compound  space group  case  method  remark  C_Q(⁹¹Zr) [MHz]  atomic spin population (Voronoi partitioning) [electrons]
monoclinic zirconium oxide  P21/c  Hg_Zr, charge -1, spin 1/2, about C1 symmetry, nucleus: Zr with 7 O at 2.01 to 2.33 Å, 4.67 Å from the atom with the most spin  DD-PBE0 on HSE06 geometries  this charge is never the stable one  21.0  0.004